When gaseous GeHMe (name: hydrido(methyl)germanium) is calculated with G0W0@ωB97X-D3(BJ)//ωB97X-D3(BJ) (remark: not checked against measurements), the binding energy of occupied level 5 (counted from the highest, with levels of like energy grouped) is 22.4 eV.